First-principles data

Within r2SCAN, Zr₂Mn₃Al in C2/m, monoclinic is found to have an elastic stiffness constant C46 of 4.1 GPa. Ag3MnCr8S16 in R3m was studied in r2SCAN, where its elastic stiffness constant C11 equals 124 GPa, its elastic stiffness constant C12 equals 71.7 GPa, its elastic stiffness constant C13 equals 67.3 GPa, its elastic stiffness constant C33 equals 128 GPa, its elastic stiffness constant C44 equals 22.1 GPa and its elastic stiffness constant C14 equals -5.4 GPa. Sr₃Al₄Si₂ in C2/m, monoclinic was studied in r2SCAN, where its elastic stiffness constant C44 equals 43.0 GPa, its elastic stiffness constant C55 equals 44.0 GPa, its elastic stiffness constant C66 equals 39.3 GPa, its elastic stiffness constant C15 equals -11.3 GPa, its elastic stiffness constant C25 equals -10.9 GPa and its elastic stiffness constant C35 equals -17.4 GPa. Cu₂Zn₃(AsO₄)₄ in P1, triclinic was studied in r2SCAN, where its elastic stiffness constant C24 equals -1.0 GPa, its elastic stiffness constant C25 equals 7.6 GPa, its elastic stiffness constant C26 equals 7.7 GPa, its elastic stiffness constant C34 equals -23.7 GPa, its elastic stiffness constant C35 equals 1.2 GPa and its elastic stiffness constant C36 equals 2.4 GPa. Within r2SCAN, IrSbSe in P2₁/c, monoclinic is found to have an elastic stiffness constant C46 of -21.5 GPa. Ba₅Ru₂O₉(O₂) in C2/c, monoclinic was studied in r2SCAN, where its elastic stiffness constant C44 equals 41.5 GPa, its elastic stiffness constant C55 equals 41.7 GPa, its elastic stiffness constant C66 equals 38.0 GPa, its elastic stiffness constant C15 equals 9.4 GPa, its elastic stiffness constant C25 equals 3.7 GPa and its elastic stiffness constant C35 equals 3.1 GPa. Within r2SCAN, LaY₂S₃ in P3̄m1, trigonal is found to have an elastic stiffness constant C11 of 152 GPa, an elastic stiffness constant C12 of 48.7 GPa, an elastic stiffness constant C13 of 77.3 GPa, an elastic stiffness constant C33 of 127 GPa, an elastic stiffness constant C44 of 75.7 GPa and an elastic stiffness constant C14 of 33.1 GPa. C₁₂H₈FeN₂ in P2₁/m, monoclinic was studied in r2SCAN+rVV10, where its elastic stiffness constant C44 equals 3.9 GPa, its elastic stiffness constant C55 equals 5.4 GPa, its elastic stiffness constant C66 equals 8.5 GPa, its elastic stiffness constant C15 equals 1.2 GPa, its elastic stiffness constant C25 equals 2.4 GPa and its elastic stiffness constant C35 equals -1.7 GPa.